[r2SCAN] A15 PbNb₃ [Pm3̄n, #223]: calculated band gap = 0.00 eV; vs experiment: band gap 0 eV (A15, a metal, no gap)
[LDA] Bi₂AcLiTe [P4/nmm, #129]: calculated band gap = 0.00 eV
[r2SCAN] ThOCN₂ [Cmcm, #63]: calculated band gap = 2.97 eV
[HSE06] Mn₂ThSi₂ [I4/mmm, #139]: calculated band gap = 0.00 eV
[HSE06+D3] CuGe2P3 [Cc]: calculated band gap = 0.72 eV; vs experiment: CuGe2P3 (phase not stated): band gap 0.9 eV (298 K)
[HSE06] PbHgO2 [R-3m]: calculated band gap = 2.11 eV
[r2SCAN] WTaB₃ [Cmcm, #63]: calculated band gap = 0.00 eV
[HSE06] RaBaS2 [R-3m]: calculated band gap = 3.23 eV